First-principles data

When trigonal ordered Ga$_{0.75}$Al$_{0.25}$As (No. 156) is calculated with DFT-LDA, the computed direct gap E$_{g}$,dir is 0.388 eV. Experiment gives Ga0.75Al0.25As (alloy, F-43m) a band gap of 1.81 eV (film, 300 K, direct, reflectivity). We ran DFT-LDA on tetragonal perovskite BaTiO$_{3}$ (-1.5% [001] uniaxial strain) and found that its computed direct gap E$_{g}$,dir is 2.230 eV. When unstrained BaTiO3 (tetragonal, P4mm) is measured, the smallest direct gap is 3.13 eV (single crystal, 298 K, from k^2 extrapolation, optical absorption edge). We ran HSE06@PBE on monoclinic Li$_{2}$TaNbO$_{6}$ (No. 5) (+1% (100) biaxial strain) and found that its computed direct gap E$_{g}$,dir is 5.887 eV. We ran GW (G₀W₀@LDA) on cubic PbTiO3 (Pm-3m) (at 3 GPa) and found that its computed direct gap E$_{g}$,dir is 2.814 eV. When hexagonal CuAlO$_{2}$ (No. 194) (cell parameters taken from CuGaO$_{2}$) is calculated with WC, the computed direct gap E$_{g}$,dir is 2.303 eV. When trigonal MgCdZn$_{8}$Se$_{10}$ (No. 156) (+3% (10$\bar{1}$0) biaxial strain) is calculated with HSE06@PBE, the computed direct gap E$_{g}$,dir is 1.556 eV. We ran PBE0 on orthorhombic Sr$_{2}$BiTaO$_{6}$ (No. 25) and found that its computed direct gap E$_{g}$,dir is 3.884 eV. When monoclinic ordered InSe$_{0.75}$S$_{0.25}$ (No. 6) is calculated with PBE0@PBE, the computed direct gap E$_{g}$,dir is 1.694 eV. When rhombohedral ordered Ga$_{0.5}$Al$_{0.5}$N (No. 166) (+1% (0001) biaxial strain) is calculated with DFT (PBEsol), the computed direct gap E$_{g}$,dir is 2.587 eV. We ran r2SCAN meta-GGA on Y2TaNbO8 (P2) and found that its computed direct gap E$_{g}$,dir is 4.267 eV. We ran rSCAN on C (Fd-3m) and found that its computed direct gap E$_{g}$,dir is 5.864 eV. Experiment gives C (Fd-3m) a smallest direct gap of 7.02 eV (diamond, single crystal, 295 K, reflectance). When trigonal Y$_{2}$Ge$_{2}$O$_{5}$ (No. 164) is calculated with PBEsol0, the computed direct gap E$_{g}$,dir is 2.300 eV. When trigonal ordered Ga$_{0.625}$Al$_{0.375}$Se (No. 156) (+1% (0001) biaxial strain) is calculated with PBEsol+D3(BJ), the computed direct gap E$_{g}$,dir is 0.962 eV. When Cu6Hg3As4S12 (R3) (-3% uniaxial strain along [0001]) is calculated with HSEsol, the computed direct gap E$_{g}$,dir is 1.281 eV. When monoclinic Y$_{2}$ScAlN$_{4}$ (No. 10) is calculated with HSE03, the computed direct gap E$_{g}$,dir is 1.072 eV. When monoclinic Mg$_{3}$Al$_{2}$N$_{4}$ (No. 15) (+3% (100) biaxial strain) is calculated with HSE06@PBE, the computed direct gap E$_{g}$,dir is 3.597 eV.